Computed values

Calculations on Fe1 Mg2 Mo2 O8 Sc1 in Pmma, No. 51 with DFT-HSE06 yield a maximum local moment m_max of 3.75 μ_B, a magnetic polarization J of 0.00 T and an E(lowest non-FM order) − E(FM) of -16 meV per magnetic atom.
Calculations on ordered PrMn2Ge0.25Si0.75C in P4mm, No. 99 with DFT-r2SCAN yield a B0 of 96 GPa.